With r²SCAN, we obtain for Li₄Al₂₀O₃₁ [#146] (element: O) a mean screening shift of the O 1s core level of 2.73 eV.
With r²SCAN+rVV10, we obtain for CdScTe [#129] a theoretical density of 6.50 g/cm3, an energy relative to the most stable decomposition products of 171 meV/atom, an energy of cohesion of 3.45 eV/atom and an electronic DOS g(EF) of 0.66 per eV per atom.